DFT results

r2SCAN run on Cu₂PdSn [P2₁/m], (010) surface, 6.6 Å slab finished: near-Fermi-level density of states (DOS, window half-width ≈ 0.2 eV) = 0.461 states/eV per atom
MS2 run on body-centered tetragonal In, (101) surface, 16.6 Å slab finished: near-Fermi-level density of states (DOS, window half-width ≈ 0.2 eV) = 0.495 states/eV per atom
PBEsol run on ScGe [Cmcm] finished: near-Fermi-level density of states (DOS, window half-width ≈ 0.2 eV) = 0.502 states/eV per atom, average Fermi velocity = 4.429 10⁵ m/s
revPBE+D3(BJ) run on NaTl, (001)-oriented film, ~8 Å thick, outermost Na replaced by Mg finished: near-Fermi-level density of states (DOS, window half-width ≈ 0.2 eV) = 0.668 states/eV per atom
PBE run on TaGe2 [P6222], (0001) surface, 11.2 Å film finished: near-Fermi-level density of states (DOS, window half-width ≈ 0.2 eV) = 0.715 states/eV per atom
LDA run on CoNi₂Si₆ [Immm], (100) surface, 7.6 Å slab finished: near-Fermi-level density of states (DOS, window half-width ≈ 0.2 eV) = 0.284 states/eV per atom
PBE run on R8 Ge finished: near-Fermi-level density of states (DOS, window half-width ≈ 0.2 eV) = 0.116 states/eV per atom
PBE run on MnZn [Pm3̄m], (110) surface, 6.2 Å slab finished: near-Fermi-level density of states (DOS, window half-width ≈ 0.2 eV) = 0.861 states/eV per atom, spin polarisation of the electronic states near the Fermi level = -54.03 %, maximum site-projected spin moment = 3.370 μB
PBEsol run on CoSi2, (110) film, about 8 Å thick, with Cu for the outermost Si finished: near-Fermi-level density of states (DOS, window half-width ≈ 0.2 eV) = 0.735 states/eV per atom, spin polarisation of the electronic states near the Fermi level = -10.29 %, maximum site-projected spin moment = 0.415 μB
rev-vdW-DF2 run on GeBi2SeTe3 [R3m], sheet, 2 layers (remark: doubtful: the k-mesh, or the interpolation on it, may be too coarse) finished: near-Fermi-level density of states (DOS, window half-width ≈ 0.2 eV) = 0.280 states/eV per atom
WC run on InGaSbBi [R3m] finished: near-Fermi-level density of states (DOS, window half-width ≈ 0.2 eV) = 0.100 states/eV per atom
MS2 run on SrAl₄, (100)-oriented film, thickness: approx. 9 Å (remark: doubtful) finished: near-Fermi-level density of states (DOS, window half-width ≈ 0.2 eV) = 0.373 states/eV per atom
r2SCAN run on AgCu₂Al₃ [P2/m] finished: near-Fermi-level density of states (DOS, window half-width ≈ 0.2 eV) = 0.293 states/eV per atom
PBEsol run on B33 ZrNi [Cmcm], (010) surface, 19.7 Å film finished: near-Fermi-level density of states (DOS, window half-width ≈ 0.2 eV) = 0.849 states/eV per atom
AM05 run on ordered Ta₀.₅Nb₀.₅ [Cmme] finished: near-Fermi-level density of states (DOS, window half-width ≈ 0.2 eV) = 1.375 states/eV per atom, average Fermi velocity = 4.624 10⁵ m/s
LDA run on Nb₂C [P3̄m1] finished: near-Fermi-level density of states (DOS, window half-width ≈ 0.2 eV) = 0.494 states/eV per atom
PBEsol run on Cu₂GaBi [P6̄m2], (112̄0) surface, 8.1 Å slab finished: near-Fermi-level density of states (DOS, window half-width ≈ 0.2 eV) = 0.540 states/eV per atom
optB88-vdW run on TaWS₄ [Cm] finished: near-Fermi-level density of states (DOS, window half-width ≈ 0.2 eV) = 0.407 states/eV per atom
optB86b-vdW run on CoFe [Cmmm] finished: near-Fermi-level density of states (DOS, window half-width ≈ 0.2 eV) = 0.929 states/eV per atom, average Fermi velocity = 3.515 10⁵ m/s, spin polarisation of the electronic states near the Fermi level = -63.34 %, maximum site-projected spin moment = 2.529 μB [lab value: CoFe (Pm-3m): ordered moment 2.8 μB (for Fe, ordered alloy, approximate, neutron diffraction and magnetization)]
PBE run on tetragonal LaC₂ [I4/mmm], (100) surface, 7.8 Å slab finished: near-Fermi-level density of states (DOS, window half-width ≈ 0.2 eV) = 0.335 states/eV per atom
r2SCAN run on Ru, (0001)-oriented film, ~9 Å thick, outermost Ru replaced by Rh finished: near-Fermi-level density of states (DOS, window half-width ≈ 0.2 eV) = 1.198 states/eV per atom
r2SCAN run on BeGeAs₂ [R3m] finished: near-Fermi-level density of states (DOS, window half-width ≈ 0.2 eV) = 0.025 states/eV per atom
PBE run on Hf₂ZrC₃ [P3̄m1], (101̄0) surface, 11.4 Å slab finished: near-Fermi-level density of states (DOS, window half-width ≈ 0.2 eV) = 0.497 states/eV per atom
PBE run on FeIr₃ [Pm3̄m], (111) surface, 6.5 Å slab (remark: doubtful) finished: near-Fermi-level density of states (DOS, window half-width ≈ 0.2 eV) = 1.543 states/eV per atom
r2SCAN run on Hf₂TiC₃ [P3̄m1], (101̄0) surface, 5.5 Å slab finished: near-Fermi-level density of states (DOS, window half-width ≈ 0.2 eV) = 0.447 states/eV per atom
RPBE run on WMo2Si6 [Immm], (001) surface, 9.6 Å film finished: near-Fermi-level density of states (DOS, window half-width ≈ 0.2 eV) = 0.497 states/eV per atom
optB86b-vdW run on TiMoGe2Si2 [C2] finished: near-Fermi-level density of states (DOS, window half-width ≈ 0.2 eV) = 0.459 states/eV per atom
r2SCAN run on WSiGe [Pmmn], (010) surface, 8.1 Å slab finished: near-Fermi-level density of states (DOS, window half-width ≈ 0.2 eV) = 0.568 states/eV per atom
RPBE run on AgRu [P-6m2], (11-20) surface, 8.1 Å film finished: near-Fermi-level density of states (DOS, window half-width ≈ 0.2 eV) = 1.007 states/eV per atom
PBE run on TiVC₂ [P4/mmm], (110) surface, 12.6 Å slab finished: near-Fermi-level density of states (DOS, window half-width ≈ 0.2 eV) = 0.360 states/eV per atom
PBEsol run on Ti₂VC₃ [Immm] finished: near-Fermi-level density of states (DOS, window half-width ≈ 0.2 eV) = 0.331 states/eV per atom
PBE run on TiTaAgAl3 [Amm2], (010) surface, 8.0 Å film finished: near-Fermi-level density of states (DOS, window half-width ≈ 0.2 eV) = 0.583 states/eV per atom